DFT results

## Ca3Ag4Si3 in Cmcm, No. 63
r²SCAN results
formation energy: -0.37 eV per atom

## AgVI3 in R3c, No. 161
r2SCAN+U+rVV10 results
formation energy: -0.49 eV per atom

## HfMnGe in Pnma, No. 62
r²SCAN results
formation energy: -0.62 eV per atom

## Gd2Mn2O7 in Imma, No. 74
r2SCAN+U results
formation energy: -2.78 eV per atom

## Nd2Cu3O6 in C2/m
r2SCAN+U results
formation energy: -2.09 eV per atom

## NiGe6 in R-3m
r²SCAN results
formation energy: 0.03 eV per atom

## Bi2CoSnO6 in P21/c
r2SCAN+U+rVV10 results
formation energy: -1.53 eV per atom

## Rb2ThIrO6 in P63mc, No. 186
r²SCAN results
formation energy: -2.04 eV per atom

## NiCo3S4 in Cm, No. 8
r2SCAN+rVV10 results
formation energy: -0.45 eV per atom

## monoclinic CuF2 in P21/c
r²SCAN results
formation energy: -1.84 eV per atom
lab value: formation enthalpy = -542.7 kJ/mol (298 K)

## Cu2RuO6 in Pbcn
r²SCAN results
formation energy: -0.67 eV per atom

## Hf2V3MnH2 in C2/m, No. 12
r²SCAN results
formation energy: -0.26 eV per atom